First-principles data

## interstitial oxygen impurity at the Σ17 asymmetric grain boundary (1 5̄ 5)/(7̄ 1̄ 1) in body-centred cubic molybdenum, misorientation angle 61.9°, site ranked 3 of 60 from the most stable by a learned potential, 0.71 solute atoms per nm²
r2SCAN results
remark: not checked against measurements; the solute changed the boundary's structure
energy change on moving the solute from its most stable site in bulk Mo to this site (negative if bound): -2.18 eV